ordered In₀.₅Ga₀.₅N (P3m1), neutral Ga vacancy (site 2 of 2), 32-atom host supercell by GGA-PBEsol (remark: doubtful: the moment doesn't fit the electron count, so bands are partly filled on this k-mesh) -> total magnetization of the cell 2.75 μ_B, largest local spin magnetic moment μ_spin 0.489 μ_B
HfSiC₂ (P3m1), N on the C site (next to 4 Si), 25% N-doped by GGA-PBE (remark: doubtful: the cell isn't fully relaxed) -> total magnetization of the cell 0.438 μ_B, largest local spin magnetic moment μ_spin 0.057 μ_B
ordered Ge₀.₇₅Si₀.₂₅O₂ (C2/m), neutral Ge vacancy (site 1 of 2), 48-atom host supercell by GGA-PBEsol (remark: doubtful: the moment doesn't fit the electron count, so bands are partly filled on this k-mesh) -> total magnetization of the cell 3.459 μ_B, largest local spin magnetic moment μ_spin 0.400 μ_B
ordered Ge₀.₅Si₀.₅O₂ (Cmmm), neutral Si vacancy, 24-atom host supercell by GGA-PBEsol (remark: doubtful: the moment doesn't fit the electron count, so bands are partly filled on this k-mesh) -> total magnetization of the cell 3.657 μ_B, largest local spin magnetic moment μ_spin 0.502 μ_B
Cu2InGaO4 (Pmma), neutral Cu vacancy (site 2 of 2), 32-atom cell by r2SCAN+D3(BJ)-ATM -> total magnetization of the cell 1 μ_B, largest local spin magnetic moment μ_spin 0.170 μ_B
Mg₄HfTiO₈ (P222₁), neutral Mg vacancy (site 2 of 3), 28-atom host supercell by r²SCAN -> total magnetization of the cell 2 μ_B, largest local spin magnetic moment μ_spin 0.503 μ_B
ZnSnO₃ (C2/m), Bi on the Sn site, 1/6 substitution by GGA-PBEsol (remark: doubtful) -> total magnetization of the cell 0.395 μ_B, largest local spin magnetic moment μ_spin 0.068 μ_B
AlTaO₄ (C2/m), neutral Al vacancy, 36-atom host supercell by r²SCAN -> total magnetization of the cell 2.999 μ_B, largest local spin magnetic moment μ_spin 0.695 μ_B